{"compound": "Ga3AlP4", "space_group": "Amm2", "system": "-1% biaxial strain in the (001) plane", "method": "PBEsol+D3", "mean electron effective mass [m_e]": 0.32}